Calculated properties

According to r2SCAN, Au7Al (Fm-3m) has a cell volume per atom of 17 Å³/atom.